First-principles data

crystal  symmetry  case  method  remark  result
tetragonal CaPb3Se2S2  No. 123  -  PET-MAD-S 1.6 (machine-learned potential)  -  stiffness matrix element C44 18.13 GPa
tetragonal HfZn2Ga intermetallic  No. 123  -  r2SCAN  -  Debye temperature from elastic wave velocities 364.0 K
HfZr  R-3m  -  LDA  -  cell volume per atom 21 Å³ per atom
trigonal VMoSeTe3  No. 156  -  rev-vdW-DF2  -  cell volume per atom 24 Å³ per atom
tetragonal indium gallium scandium nitride InGa5Sc2N8  No. 111  on the lattice of InGa5Al2N8  r2SCAN  -  calculated bandgap 2.9 eV
monoclinic Au2CuSn3 intermetallic  No. 8  -  PET-OMat-S (machine-learned potential)  -  bulk modulus K 75 GPa
monoclinic Mo4Se5S3  No. 8  -  rev-vdW-DF2  -  calculated min. direct gap 1.354 eV
BiTaC2  R3m  -  PBE+D3(BJ)  -  formation energy 0.7 eV per atom
Mg2CdHg3O6  R3  -  PBEsol  -  formation energy -1.1 eV per atom
rhombohedral chromium niobium nitride CrNbN2  No. 166  -  r2SCAN  -  net spin moment 0.5 Bohr magnetons per atom
rhombohedral RuCu4 intermetallic  No. 166  on the lattice of NiCu4  PBEsol  -  D(E) averaged from about 0.2 eV below to about 0.2 eV above EF 0.629 states/eV per atom
CSi11  P3m1  -  rVV10  doubtful: it includes the strain energy of another functional's geometry  formation energy 0.2 eV per atom